DFT results

Q: What does PBE+D3(BJ) give for a Te dopant on a Sb site (site 2 of 2) in AsGa<sub>2</sub>Sb (R3m) (substitution level 1/8) (remark: doubtful)?
A: The density of electronic states g(E) within roughly 0.4 eV on either side of the Fermi level is 0.106 states/eV per atom.

Task: estimate the DFT-r2SCAN result for CuGaS<sub>2</sub> (R-3m).
Answer: density of electronic states g(E) within roughly 0.4 eV on either side of the Fermi level 0.317 states/eV per atom

Task: estimate the DFT-r2SCAN result for Si7C (Amm2).
Answer: density of electronic states g(E) within roughly 0.4 eV on either side of the Fermi level 0.077 states/eV per atom

Task: estimate the DFT (LDA) result for an Ag dopant on an Au site in AuGeLi<sub>2</sub> (F-43m) (substitution level 1/8).
Answer: density of electronic states g(E) within roughly 0.4 eV on either side of the Fermi level 0.246 states/eV per atom

Q: What does DFT-PBE give for Cd substituting for In (next to 2 Ag and 4 Ni) in Ni5AgIn6 (Pmmm) (8.33% Cd)?
A: The density of electronic states g(E) within roughly 0.4 eV on either side of the Fermi level is 0.546 states/eV per atom.

Q: What does DFT-r2SCAN give for a neutral Te vacancy defect (site 3 of 4) in Pt<sub>3</sub>Se<sub>2</sub>Te<sub>4</sub> (Cm) (27-atom supercell) (remark: doubtful: the average over energy may be far from the value at the Fermi level itself, and can even change the other way)?
A: The density of electronic states g(E) within roughly 0.4 eV on either side of the Fermi level is 0.344 states/eV per atom.

Q: What does DFT-r2SCAN give for AlAsInSb (R3m)?
A: The density of electronic states g(E) within roughly 0.4 eV on either side of the Fermi level is 0.389 states/eV per atom.

Task: estimate the DFT (LDA) result for Zn substituting for Si (next to 4 Ge, 4 Mo, 1 Si and 1 W) in WMoGeSi3 (P4mm) (under +2% of biaxial strain in the (001) plane, 16.7% Zn).
Answer: density of electronic states g(E) within roughly 0.4 eV on either side of the Fermi level 0.377 states/eV per atom

Task: estimate the DFT-PBE result for a neutral Ga vacancy (site 2 of 4) in Ga4N3P (P3m1) (32-atom cell).
Answer: density of electronic states g(E) within roughly 0.4 eV on either side of the Fermi level 0.102 states/eV per atom

Task: estimate the GFN1-xTB (tight binding) result for a neutral Se vacancy defect in a sheet of NbSe<sub>2</sub> (in-plane strain ε<sub>xx</sub> = ε<sub>yy</sub> = +2.4%, 36 atoms per cell).
Answer: density of electronic states g(E) within roughly 0.4 eV on either side of the Fermi level 1.035 states/eV per atom

Q: What does DFT-PBE give for a neutral Zr vacancy in ZrN (P63/mmc) (36-atom cell)?
A: The density of electronic states g(E) within roughly 0.4 eV on either side of the Fermi level is 0.276 states/eV per atom.

Q: What does revTPSS give for C<sub>4</sub>GeSi<sub>5</sub> (I-4m2)?
A: The density of electronic states g(E) within roughly 0.4 eV on either side of the Fermi level is 0.146 states/eV per atom.